## TaMg intermetallic (space group Pm-3m)
GGA-PBE results
remark: doubtful: the cell is unstable against strain in DFT
elastic stiffness constant C11: 74.54 GPa
elastic stiffness constant C12: 124.6 GPa
elastic stiffness constant C44: 86.21 GPa

## ordered HgSe0.8Te0.2 (space group I-4m2)
GGA-PBEsol results
heat of formation: -0.18 eV atom⁻¹

## Zr3Si5C8 (space group P-4)
rSCAN results
calculated energy band gap: 0.67 eV

## lead monoxide, two-dimensional structure
r²SCAN results
effective mass of electrons: 0.35 m_0